Calculated properties

At the PET-OMat-S (machine-learned potential) level, rhombohedral AlB4Sb5 in R3m shows an atomic volume of 20.3 Å3/atom.
According to HSE12s, SrCuO2 in Cmcm (+1.2% shear strain between [010] and [001]) has an electronic DOS in a window of about ±0.2 eV centered on the Fermi energy of 0.131 states/eV per atom, an energy difference ΔE with respect to the unstrained lattice of 0.528 meV atom⁻¹ and a shear stress component of 0.998 GPa.
According to r2SCAN meta-GGA, cubic Ti3W5 in Im-3m has a ρ of 13.90 g cm⁻³, a nearest-neighbor distance averaged over all atoms of 2.742 Å, a unit-cell edge length a of 6.332 Å and an average distance from the Ti site to its 8 nearest neighbors of 2.742 Å.
At the PET-OMAD-S (machine-learned potential) level, tetragonal B4P2AsSb in P-4m2 shows an atomic volume of 13.5 Å3/atom.
According to SG4, rhombohedral In2Al2As3Sb in R3m (+3% uniaxial strain along [1-100]) has an atomic volume of 27.1 Å3/atom.
At the DFT-LDA level, hexagonal Mg3N2 in P63/mmc shows an atomic volume of 12.2 Å3/atom.
At the MACE-MPA-0 (machine-learned potential) level, triclinic MgZn4Te3Se2 in P1 shows a G_VRH of 20.23 GPa, a VRH-averaged elastic modulus E of 52.95 GPa, a max. Γ phonon freq. (computed cell) of 264.6 1/cm, a ΔH_mix relative to MgZn4Se5 (I-4) and MgZn4Te5 (I-4) of 20.58 meV atom⁻¹, a VRH Poisson's ratio of 0.309 and a longitudinal sound velocity vl (polycrystalline) of 3.862 km s⁻¹.
According to DFT (PBEsol), monoclinic InGaAlBSb4 in Pm has a Vickers hardness (empirical model) of 4.492 GPa, a longitudinal sound velocity vl (polycrystalline) of 4.191 km s⁻¹, a vt (polycrystal) of 2.344 km s⁻¹ and a Debye temperature (elastic) of 258.3 K.
At the DFT (PBEsol) level, rhombohedral Y3Se2SF3 in R32 shows a min. optical phonon freq. at Γ (imag. as negative) of 113.3 1/cm, a mean electronic dielectric constant ε∞ of 6.500 and a zero-frequency electronic refractive index (directional average) of 2.550.
At the DFT-LDA level, rhombohedral Rb2ZrCl6 in R-3 shows a ΔEf of -2.17 eV per atom.
At the HSE06+BSE level, zinc-blende MgTe (+0.8% biaxial strain in the (001) plane) shows a real part of the complex refractive index at 589 nm with excitonic effects of 2.779.
At the GFN1-xTB (tight binding) level, Sn2GeSi in P-4m2 (-0.5% biaxial strain in the (001) plane) shows an energy difference ΔE with respect to the unstrained lattice of 0.313 meV atom⁻¹ and an average in-plane stress (tensile positive) of -0.347 GPa.
At the PET-OMat-S (machine-learned potential) level, tetragonal Ti3NbPd2 in P4/mmm shows a min. optical phonon freq. at Γ (imag. as negative) of 83.98 1/cm.
According to WC, D0c Pt3Al has a calculated band-gap energy of 0.00 eV.
According to BEEF-vdW, 1T-TaSe2 in P-3m1 (-1.6% uniaxial strain along [11-20]) has an electronic DOS in a window of about ±0.2 eV centered on the Fermi energy of 0.544 states/eV per atom, a ⟨vF⟩ of 4.956 10⁵ m/s, an energy difference ΔE with respect to the unstrained lattice of 2.293 meV atom⁻¹ and a tension-positive uniaxial stress of -1.888 GPa.
According to r2SCAN meta-GGA, trigonal Na2LiRhH6 in P-3m1 has a static dielectric constant of 6.4.
At the r2SCAN meta-GGA level, tetragonal AgAl7 in P4/mmm (remark: doubtful) shows an electronic DOS in a window of about ±0.2 eV centered on the Fermi energy of 0.347 states/eV per atom.
According to r2SCAN meta-GGA, monoclinic Cu2SnSTeSe in P21 (remark: without LO-TO splitting) has a highest phonon wavenumber at q = 0 (without LO–TO splitting) of 278 1/cm.
According to DFT (PBEsol), cubic TiTaNbAl in F-43m (on the lattice of TiTaMoAl) has a min. optical phonon freq. at Γ (imag. as negative) of 150.5 1/cm.
At the AM05 level, trigonal InMnGaF6 in P312 shows a hole effective mass (harmonic mean over directions) of 3.772 m_0 and a largest local magnetic moment (spin contribution) of 4.601 μ_B.
According to HSE06+D3(BJ), trigonal HfSnSe2Te2 in P-3m1 (-3.6% uniaxial strain along [0001]) (remark: without LO-TO splitting) has a highest phonon wavenumber at q = 0 (without LO–TO splitting) of 254 1/cm.
At the AM05 level, hexagonal Cu3Sn in P63/mmc (+0.75% shear strain between [1-100] and [11-20]) shows an energy difference ΔE with respect to the unstrained lattice of 0.031 meV atom⁻¹ and a shear stress component of 0.132 GPa.
According to LDA (VWN), cubic TiPdNiGa in F-43m has an electronic DOS in a window of about ±0.2 eV centered on the Fermi energy of 0.841 states/eV per atom and a ⟨vF⟩ of 2.811 10⁵ m/s.
According to PET-OMAD-S (machine-learned potential), orthorhombic Y2RhGe in Amm2 has an atomic volume of 21.5 Å3/atom.